DFT results

B₃CrMn [Cmcm] by r²SCAN => density 5.78 g/cm³, energy above competing phases -4 meV/atom, cohesive energy 5.46 eV/atom, states at Fermi level 0.34 per eV per atom
F₅NaSn [C2/c] by r²SCAN => formation energy -2.83 eV/atom
PRuSe [P2₁/c] by r²SCAN => net magnetic moment 0.00 μB/atom
MnNiO₆Sc₂ [R3] by r2SCAN+U => net magnetic moment 0.00 μB/atom
Ag₇Hg₂Mg₃ [P4/mmm], (1 1 2) facet by r²SCAN => work function 4.12 eV
cubic Laves phase Ir₂Sr by r²SCAN => shear modulus 60 GPa, Young's modulus 161 GPa
BiCa₂MnO₆ [Cmc2₁] by HSE06 => computed least direct gap 3.30 eV, density 4.97 g/cm³, energy above competing phases 33 meV/atom
LaNb₇O₁₂ [P2₁/c], (0 1 0) facet by r²SCAN => surface energy 1.35 J/m2
AuNb [P4/nmm], (1 0 2) facet by r²SCAN => work function 4.35 eV
GeHfMn [P6̄2m] by r2SCAN+DMFT at 600 K with a fixed double counting, paramagnetic => paramagnet's gap by DMFT 0.0 eV, largest instantaneous local moment along one axis by DMFT 2.46 μB, lasting local moment by DMFT 1.60 μB
AlCuHg₂S₄ [I4̄2m] by r²SCAN => mass that the first step gives off as S 10.3 %
orthorhombic perovskite lanthanum orthochromite by r²SCAN => net magnetic moment 0.00 μB/atom